PET-MAD-S 1.6 (machine-learned potential) run on Ge2HfSb2Zr (P4mm) finished: bulk modulus = 91 GPa
PET-OMat-S (machine-learned potential) run on MoTa2 (P4/nmm) finished: bulk modulus = 207 GPa
GGA-PBEsol run on WTaGe2Si2 (Amm2) finished: bulk modulus = 194 GPa
r2SCAN meta-GGA run on AlCuNiTa (F-43m) finished: bulk modulus = 193 GPa